rev-vdW-DF2 predicts that Si2H6(a) → SiH3SiH2(a) + H(a) on the Ru(10-15) surface with a preadsorbed silicon density of 5.9 atoms/nm² (1.35 nm² cell) (remark: this method missed its lab check on clean surfaces' barriers; an adsorbate has partly split; an adsorbed state may be short-lived; it may split as it lands) has a forward activation barrier from the adsorbed reactant of 0.01 eV.
r²SCAN+rVV10//rev-vdW-DF2 gives the reaction Rh(CH2CHCHCH2)(Cp)* → Rh(cyclo[CCHCHCHCH])(CH2CHCHCH2)* + H* on Rh(111) precovered with 10.2 O per nm² (1.57 nm² cell) (remark: the same calculation in rev-vdW-DF2 missed its lab check on clean surfaces' barriers; an adsorbate's ring lies on the surface, and has nearly left its metal; only an estimate, as no saddle converged; the slab's lower magnetic state isn't used) a forward activation barrier from the adsorbed reactant of 0.82 eV.
r²SCAN+rVV10//rev-vdW-DF2 gives the reaction OCHCH2CO* → CHCH2CO* + O* on Ir(100) (remark: the same calculation in rev-vdW-DF2 missed its lab check) a forward activation barrier from the adsorbed reactant of 0.60 eV.
r²SCAN+rVV10//rev-vdW-DF2 predicts that the reaction Mo(CH2CHCH2)Cp(CO)2* → Mo(cyclo[CCHCHCHCH])(CH2CHCH2)(CO)2* + H* on Mo(111) (remark: the same calculation in rev-vdW-DF2 missed its lab check) has a forward activation barrier from the adsorbed reactant of 0.64 eV and a TS energy vs. gas-phase reactant of -4.86 eV.